Calculated properties

disilicon dinitride oxide (Si2N2O) (Cmc2_1), Fe_Si, charge +1, spin 3/2, about C1 symmetry, nucleus: Si with 1 O at 1.61 Å and 3 N at 1.71 to 1.76 Å, 3.14 Å from the atom with the most spin; r2SCAN on HSE06 geometries (remark: the ground state is unsure; the isotropic part lacks core polarization); ²⁹Si isotropic hyperfine coupling constant: -7.22 MHz; anisotropic ²⁹Si hyperfine constant b (A∥ = a + 2b): -0.80 MHz
NH2/NH-terminated β-Si3N4(0001) with 6.0 NH2 nm⁻² and 6.0 NH nm⁻², Si atom (in Cl2Si; bonded to 2 Cl, and to N and Si of the surface) of reacted SiCl2 (turned into Cl2H2NSi (with NH2 from the slab, on Si)), coverage 0.67 per nm²; HSE06 ΔSCF on r2SCAN+rVV10 geometries (remark: not checked against measurements; other products may be lower); Si 2p3/2 CLS relative to Si coordinated to 2 Cl in an isolated SiCl2 molecule: -3.49 eV
CCHCHCCHC* → CHCCHCHC* + C* on Ir(111); r2SCAN+rVV10//rev-vdW-DF2 (remark: the same calculation in rev-vdW-DF2 missed its lab check); energy barrier for the surface reaction from the adsorbed initial state: 1.31 eV
adsorbed SiHCl2 on tetragonal MoSi2(112) (Si termination, Si precoverage 16.9 nm⁻²), 1.24 nm² cell; rev-vdW-DF2 (remark: this method missed its lab check on clean surfaces; the surface itself rearranges; the layer rearranges into a lower form than its reference; an adsorbed state may be short-lived; the layer has a lower arrangement that the search missed); change in adsorption energy relative to the clean surface (positive = weaker binding): 0.01 eV